ordered MgS0.8Se0.2 (space group R3m, rhombohedral); PBEsol; harmonic mean of the directional hole effective masses 0.690 m₀; Hill shear modulus 17.42 GPa; Young's modulus (Voigt–Reuss–Hill average) 47.31 GPa; C11 85.09 GPa; C12 43.35 GPa
AlInCaCl6 (space group P312, trigonal); LDA (remark: doubtful); harmonic mean of the directional hole effective masses 0.754 m₀
Ca2SCl2 (space group P-3m1); vdW-DF3-opt2; harmonic mean of the directional hole effective masses 0.961 m₀
YNaSeTe (space group R3m, rhombohedral); PBEsol (remark: doubtful: two programs disagree under PBEsol); harmonic mean of the directional hole effective masses 0.363 m₀
TaCuAg2Te4 (space group P-42m, tetragonal); PBEsol; harmonic mean of the directional hole effective masses 0.499 m₀; Hill shear modulus 14.40 GPa; Young's modulus (Voigt–Reuss–Hill average) 36.49 GPa; C11 49.70 GPa; C12 12.68 GPa
Cs2TeBr4I2 (space group I4/mmm, tetragonal); LDA; harmonic mean of the directional hole effective masses 0.940 m₀
BiRhYLi (space group F-43m, cubic); LDA; harmonic mean of the directional hole effective masses 0.269 m₀
Mg4TeO7 (space group R3, rhombohedral); LDA; harmonic mean of the directional hole effective masses 2.616 m₀
In3P2As (space group P-4m2, tetragonal); PBEsol (remark: doubtful: the gap is so narrow that the bands may be inverted); harmonic mean of the directional hole effective masses 0.052 m₀
RhCdTlI6 (space group P312, trigonal); PBEsol; harmonic mean of the directional hole effective masses 0.826 m₀; Hill shear modulus 6.39 GPa; Young's modulus (Voigt–Reuss–Hill average) 17.12 GPa; C11 34.27 GPa; C12 20.15 GPa
ordered Sr0.75Ba0.25S (space group P4/mmm, tetragonal); PBEsol; harmonic mean of the directional hole effective masses 0.512 m₀; Hill shear modulus 31.49 GPa; Young's modulus (Voigt–Reuss–Hill average) 78.37 GPa; C11 90.44 GPa; C12 44.38 GPa
HgCd2MgSeTe3 (space group Cm, monoclinic); r2SCAN; harmonic mean of the directional hole effective masses 0.260 m₀; highest Γ-point phonon frequency of the simulation cell 266.6 1/cm; energy relative to the composition-weighted average of MgCd3SeTe3 and MgHg3SeTe3 in their Cm forms -1.044 meV/atom
TaNaCs2Se4 (space group I-42m, tetragonal); PBEsol; harmonic mean of the directional hole effective masses 1.154 m₀; Hill shear modulus 5.02 GPa; Young's modulus (Voigt–Reuss–Hill average) 13.64 GPa; C11 38.75 GPa; C12 5.90 GPa
lithium hexafluoroplumbate(IV) (space group P-31m, trigonal); HSE06 (remark: doubtful); harmonic mean of the directional hole effective masses 5.382 m₀
Pb2KCsO3 (space group C2, monoclinic); HSE06; harmonic mean of the directional hole effective masses 0.381 m₀; Hill shear modulus 10.41 GPa; Young's modulus (Voigt–Reuss–Hill average) 26.08 GPa; highest Γ-point phonon frequency of the simulation cell 590.9 1/cm; energy relative to the composition-weighted average of K2Pb2O3 and Cs2Pb2O3 in their I213 forms 14.35 meV/atom; Poisson's ratio (Voigt–Reuss–Hill average) 0.253
YSeCl (space group F-43m, cubic); vdW-DF-C09 (remark: doubtful); harmonic mean of the directional hole effective masses 0.676 m₀